Simulation summary

Ca2MnTiO6 (P21/c) was studied in PBE, where its ρ equals 4.24 g cm⁻³, its energy above the convex hull of competing phases equals 1 meV per atom and its cohesive energy Ec equals 5.90 eV per atom.

Cs2LiVS4 (Fddd, orthorhombic) was studied in r2SCAN, where its ρ equals 3.00 g cm⁻³, its energy above the convex hull of competing phases equals -42 meV per atom and its cohesive energy Ec equals 3.85 eV per atom.

Zr2NiSb3 (P-4m2, tetragonal) (NM calculation) was studied in r2SCAN, where its ρ equals 7.73 g cm⁻³, its cohesive energy Ec equals 4.47 eV per atom and its density of states at the Fermi energy equals 0.58 per eV per atom.

Within PBE, MgVO2 (R-3m) is found to have a ρ of 4.43 g cm⁻³ and a cohesive energy Ec of 5.32 eV per atom.

Within r2SCAN, Hg2SnF6 (C2/m, monoclinic) is found to have a ρ of 6.74 g cm⁻³, an energy above the convex hull of competing phases of -68 meV per atom and a cohesive energy Ec of 3.18 eV per atom.

Within r2SCAN, ScB3O6 (R3) is found to have a ρ of 3.63 g cm⁻³ and a cohesive energy Ec of 6.68 eV per atom.

PbAu2S2 (I41/amd) was studied in optB86b-vdW, where its ρ equals 9.33 g cm⁻³ and its energy above the convex hull of competing phases equals 50 meV per atom.

KNa2Cl7 (I4/mmm, tetragonal) was studied in r²SCAN+rVV10, where its ρ equals 1.83 g cm⁻³, its energy above the convex hull of competing phases equals 91 meV per atom and its cohesive energy Ec equals 2.56 eV per atom.

Within r2SCAN, CaPdGe (P2_13, cubic) is found to have a ρ of 5.40 g cm⁻³ and a density of states at the Fermi energy of 0.24 per eV per atom.

Within r2SCAN, Sm3Pt7Sb4 (C2/m) is found to have a ρ of 13.27 g cm⁻³, an energy above the convex hull of competing phases of 28 meV per atom and a density of states at the Fermi energy of 0.44 per eV per atom.

Within r²SCAN+U+rVV10, spinel Co2TiO4 (Fd-3m, cubic) is found to have a ρ of 5.10 g cm⁻³ and an energy above the convex hull of competing phases of 32 meV per atom. In the lab, it shows a density of 5.1 g/cm³.

Rb2PdH4 (P4_2/mnm, tetragonal) was studied in r2SCAN, where its ρ equals 3.17 g cm⁻³, its energy above the convex hull of competing phases equals -33 meV per atom and its cohesive energy Ec equals 2.48 eV per atom.

Within r2SCAN, MgIn2S4 (I-4, tetragonal) is found to have a ρ of 3.55 g cm⁻³, an energy above the convex hull of competing phases of 40 meV per atom and a cohesive energy Ec of 3.62 eV per atom. As measured, MgIn2S4 (spinel, Fd-3m) has a density of 4.132 g/cm³ (X-ray density).

Within r²SCAN+rVV10, CsBa2Cl5 (I4/mcm, tetragonal) is found to have a ρ of 3.76 g cm⁻³ and a cohesive energy Ec of 4.29 eV per atom.

Within r2SCAN, LuFeNi4 (P-6m2, hexagonal) is found to have a ρ of 9.68 g cm⁻³, an energy above the convex hull of competing phases of 72 meV per atom, a cohesive energy Ec of 4.83 eV per atom and a density of states at the Fermi energy of 0.75 per eV per atom.

CuZr2NbSe6 (R-3, rhombohedral) was studied in r²SCAN+rVV10, where its ρ equals 6.22 g cm⁻³, its energy above the convex hull of competing phases equals 79 meV per atom, its cohesive energy Ec equals 5.08 eV per atom and its density of states at the Fermi energy equals 0.42 per eV per atom.